DFT results

We ran ωB97M-V//ωB97X-D3(BJ) on the gas-phase dissociation Ni(CO)2(NCMe) → Ni(CO)(NCMe) + CO (NCMe: acetonitrile) (remark: not checked against measurements) and found that its bond dissociation energy at 0 K is 1.05 eV.